DFT results

Within r²SCAN, SrEu4O5 (I4/m) is found to have a density ρ of 7.89 g/cm3, an energy relative to competing phases of 13 meV per atom, an energy of cohesion of 5.48 eV per atom and a density of states at the Fermi level of 0.41 per eV per atom.
Au₂RhIn (No. 99) was studied in r²SCAN, where its density ρ equals 14.70 g/cm3, its energy relative to competing phases equals 106 meV per atom, its energy of cohesion equals 3.82 eV per atom and its density of states at the Fermi level equals 0.35 per eV per atom.
Within r²SCAN, kagome Fe₃Sn₂ is found to have a density ρ of 8.19 g/cm3, an energy relative to competing phases of 70 meV per atom, an energy of cohesion of 4.03 eV per atom and a density of states at the Fermi level of 0.53 per eV per atom.
Within PBEsol, La₂Ni₂Zn (No. 71) is found to have a density ρ of 7.83 g/cm3, an energy relative to competing phases of -1 meV per atom and a density of states at the Fermi level of 0.83 per eV per atom.
Ni₉Pt₂Sb (No. 123) was studied in r²SCAN, where its density ρ equals 11.89 g/cm3, its energy relative to competing phases equals 36 meV per atom, its energy of cohesion equals 4.72 eV per atom and its density of states at the Fermi level equals 1.12 per eV per atom.
Cs₂Pd₃Se₄ (No. 69) was studied in r²SCAN, where its density ρ equals 5.62 g/cm3, its energy relative to competing phases equals -84 meV per atom and its energy of cohesion equals 3.51 eV per atom.
Within r2SCAN+rVV10, La2Sc2O (P4/mmm) is found to have a density ρ of 5.74 g/cm3, an energy relative to competing phases of 163 meV per atom, an energy of cohesion of 5.10 eV per atom and a density of states at the Fermi level of 1.17 per eV per atom.
Within r²SCAN, antifluorite Rh₂As is found to have a density ρ of 10.11 g/cm3, an energy relative to competing phases of -116 meV per atom, an energy of cohesion of 5.11 eV per atom and a density of states at the Fermi level of 0.34 per eV per atom.
Within r2SCAN+rVV10, HfZrAu2Ga2 (P-6m2) is found to have a density ρ of 12.26 g/cm3, an energy relative to competing phases of -8 meV per atom, an energy of cohesion of 5.04 eV per atom and a density of states at the Fermi level of 0.29 per eV per atom.
Within r²SCAN, Cu₃AsTe₄ (No. 121) is found to have a density ρ of 6.08 g/cm3, an energy relative to competing phases of 6 meV per atom, an energy of cohesion of 3.02 eV per atom and a density of states at the Fermi level of 0.29 per eV per atom.
Within r2SCAN+rVV10, Hg2SnSe4 (I-4) is found to have a density ρ of 7.05 g/cm3, an energy relative to competing phases of 12 meV per atom and an energy of cohesion of 2.57 eV per atom. In experiments on it, the density is 7.03 g/cm³ (thiogallate (defect chalcopyrite), directly measured density).
La₄N₃ (No. 166) was studied in rev-vdW-DF2, where its density ρ equals 6.58 g/cm3, its energy relative to competing phases equals -9 meV per atom and its density of states at the Fermi level equals 0.50 per eV per atom.